Simulation summary

Q: What does LMBJ give for ZnSrOTe [P6₃mc] (under biaxial strain of -0.75% in the (101̄0) plane)?
A: The calculated band gap is 3.17 eV.

Q: What does hybrid DFT (HSE06) give for Cu₃Ag₂KP₂ [R3̄m]?
A: The calculated band gap is 0.00 eV.

Task: estimate the HSE12s result for SnSrTl₂Te₄ [I4̄2m].
Answer: calculated band gap 1.03 eV

Q: What does r2SCAN0+SOC give for ordered Sr₂AsBr₀.₅I₀.₅ [R3̄m]?
A: The calculated band gap is 2.93 eV.

Task: estimate the DD-r2SCANH+SOC result for AlGaB₃N₅ [R3m] (at 20 GPa).
Answer: calculated band gap 4.15 eV

Task: estimate the HSE06+D3 result for Zn₂SeCl₂ [P3̄m1].
Answer: calculated band gap 1.59 eV

Task: estimate the r2SCAN+D3(BJ)-ATM result for Zn2GeTe4 [I-42m] (-0.75% uniaxial strain along [100]).
Answer: calculated band gap 0.93 eV

Task: estimate the HSEsol result for half-Heusler BiPtEr.
Answer: calculated band gap 0.00 eV